Computed values

Within PBEsol, V$_{2}$O$_{5}$ (vanadium pentoxide) [Fdd2] is found to have a net spin moment of 0.00 μB per atom.